r2SCAN+rVV10 predicts that ZrWSeTe3 (P3m1) has a volume of 27 Å³ per atom. vdW-DF3-opt2 gives CaN₂Cl₂ (C2/m, No. 12) a shear modulus (Hill average) of 5.92 GPa, a Young's modulus (Hill average) of 14.98 GPa and a Poisson's ratio (Hill average) of 0.265.